DFT results

Within r2SCAN meta-GGA, hafnium telluride (Hf2Te5) [P-3m1] is found to have a magnetization M of 0.0 μB per atom.

Nd2NiMnO6 [C2/m] was studied in r2SCAN+U (remark: 4f moments left out), where its magnetization M equals 0.5 μB per atom.

Within r2SCAN+rVV10, TiCoNi2Sb4 [P3m1] is found to have a magnetization M of 0.0 μB per atom.

Within DFT (PBEsol), HfTiMn3SiH3 [R3m] is found to have a magnetization M of 0.0 μB per atom.

cobalt nickel boride (CoNi2B) [Pnma] was studied in DFT (PBEsol), where its magnetization M equals 0.3 μB per atom.

Within r2SCAN meta-GGA, CrVO(PO4) [C2/c] is found to have a magnetization M of 0.0 μB per atom.

Within r2SCAN meta-GGA, gallium zirconium nitride (GaZr3N5) [P2_1/c] is found to have a magnetization M of 0.0 μB per atom.

Within r2SCAN meta-GGA, stishovite (silica) [P4_2/mnm] is found to have a magnetization M of 0.0 μB per atom.

Within r2SCAN+rVV10, AlHTe [Pnnm] is found to have a magnetization M of 0.0 μB per atom.

Within r2SCAN meta-GGA, copper iron aluminum selenide (Cu2FeAlSe4) [I-42m] is found to have a magnetization M of 0.0 μB per atom.

ZnCr4N5 [I4/m] was studied in r2SCAN meta-GGA, where its magnetization M equals 0.0 μB per atom.

gallium aluminum nitride (Ga3Al2N5) [P2_1] was studied in r2SCAN meta-GGA, where its magnetization M equals 0.0 μB per atom.

calcium hafnium oxide (CaHf2O5) [P2_1/c] was studied in r2SCAN meta-GGA, where its magnetization M equals 0.0 μB per atom.

Within r2SCAN+rVV10, bismuth aluminum oxide (Bi2AlO5) [P1] is found to have a magnetization M of 0.0 μB per atom.

nickel chromium zirconium oxide (NiCr2ZrO6) [Pna2_1] was studied in r2SCAN+U, where its magnetization M equals 0.0 μB per atom.

Within vdW-DF3-opt2, MgAl2Sb2Se4 [P-3m1] is found to have a magnetization M of 0.0 μB per atom.

Within r2SCAN+rVV10, Ca3Sb2As4 [C2/m] is found to have a magnetization M of 0.0 μB per atom.

Within r2SCAN meta-GGA, magnesium niobium nitride (Mg2NbN3) [P4_2/mmc] (remark: the magnetic order is undecided) is found to have a magnetization M of 0.1 μB per atom.

Within r2SCAN+U, copper gallium oxide (Cu3GaO6) [Ibca] is found to have a magnetization M of 0.0 μB per atom.

GaNbSbO5 [C2/c] was studied in r2SCAN+rVV10, where its magnetization M equals 0.0 μB per atom.

Within r2SCAN+U, copper platinum oxide (CuPtO2) [Pmna] is found to have a magnetization M of 0.0 μB per atom.

Within r2SCAN+rVV10, Cs8MoAs14O4 [C2] is found to have a magnetization M of 0.0 μB per atom.

Cu4(SO4)Se [P2_13] was studied in r2SCAN+rVV10, where its magnetization M equals 0.0 μB per atom.

Within r2SCAN meta-GGA, Cr5C2Se [Cmmm] is found to have a magnetization M of 0.1 μB per atom.

Within r2SCAN+rVV10, vanadium pentoxide (V2O5) [Cm] is found to have a magnetization M of 0.0 μB per atom.

HfSbSiSe6 [C2/m] was studied in HSE06+D3, where its magnetization M equals 0.0 μB per atom.

zircon-type LuPO4 [I41/amd] was studied in r2SCAN meta-GGA, where its magnetization M equals 0.0 μB per atom.

Within r2SCAN meta-GGA, Lu3InC [P63/mmc] is found to have a magnetization M of 0.0 μB per atom.

lead magnesium oxide (PbMg2O4) [Imma] was studied in r2SCAN meta-GGA, where its magnetization M equals 0.0 μB per atom.

Within r2SCAN+rVV10, cobalt(II) selenide (CoSe) [P-3m1] (remark: the magnetic order is undecided) is found to have a magnetization M of 0.0 μB per atom.

Within r2SCAN meta-GGA, strontium ruthenium antimonide (Sr3RuSb3) [P-6m2] is found to have a magnetization M of 0.0 μB per atom.

Within r2SCAN meta-GGA, YIn4N5 [P3m1] is found to have a magnetization M of 0.0 μB per atom.